Crystal	Space group	Case	Method	Remark	Change in relaxed cleavage energy per indium atom (energy of segregation from the crystal to the cleaved surface, negative means embrittlement) [eV]	Relaxed (W_sep − W_sep,pure)/W_sep,pure [%]
molybdenum	Im-3m	cleavage through a sheet of In on Mo sites in the (100) plane, In coverage 2.52 atoms nm⁻² or 1 per 4 primitive 1×1 cells, no net cell charge, cleavage through a 1.58 Å interlayer gap	r²SCAN	this method missed its lab check; r2SCAN probably overstates the clean faces' magnetism	-2.95	-17.5